crystal & space group & functional & result \\
\hline
Sr3Rh4Si4 & I-43m & r²SCAN & reflectance (λ = 450 nm) 41 %; reflectance (λ = 550 nm) 39 %; reflectance (λ = 633 nm) 47 %; reflectance (λ = 650 nm) 46 % \\
GeN4H10F6 & P21/c & r2SCAN+rVV10 & density of states effective mass for electrons 1.2 m_e; N$_c$ at room temperature 3.5e+19 cm^-3; energy offset of the second conduction band from the first 0.35 eV; valence-band hole effective mass 7.1 m_e; effective hole mass for density of states calculations 9.0 m_e; valence-band effective DOS at room temperature 6.7e+20 cm^-3 \\
cubic GdLa$_3$O & Pm-3m & r2SCAN+rVV10 & unscreened intraband plasma energy 3.23 eV; plasmonic FOM (−Re ε/Im ε) at 633 nm 0.66; solar absorptivity of the opaque material 33 %; visible light transmittance of a 10 nm film 27 %; absorptive part ε$_2$ of the interband dielectric function averaged from 800 to 2500 nm 49 \\
tetragonal Al$_3$Fe$_4$Ti & P4/mmm & r2SCAN with spin–orbit coupling & magnetocrystalline anisotropy energy per unit volume 0.96 MJ/m³; magnetic anisotropy energy (MAE) 0.30 meV per magnetic atom \\
orthorhombic Ge$_2$HfPt$_4$Sc & Amm2 & r²SCAN & avg. Bader vol. (Sc) 10.4 Å^3; avg. Bader vol. (Hf) 13.0 Å^3; avg. Bader vol. (Pt) 20.7 Å^3; avg. Bader vol. (Ge) 13.4 Å^3 \\
triclinic CoLa$_3$Sn & P-1 & r²SCAN & resistivity × MFP, worst axis 39.1 ×10⁻¹⁶ Ω m² \\
orthorhombic CuLa$_4$Te$_3$ & Cmmm & r2SCAN+rVV10 & Drude plasma energy ħΩ_p 2.13 eV; square root of the mean-square Fermi velocity 3.08 ×10⁵ m/s; ρ$_0$ × λ 36.3 ×10⁻¹⁶ Ω m²; ω$_p$,min 1.69 eV; highest plasma frequency ω$_p$ in any direction 2.62 eV; ρ$_{0λ}$ along the best axis 25.7 ×10⁻¹⁶ Ω m² \\
trigonal GaO$_6$SbSn & P-31c & r²SCAN & 2p orbital population per O atom (occupied states) 5.0; band center ε_2p − E$_{VBM}$ of occupied O states -2.38 eV \\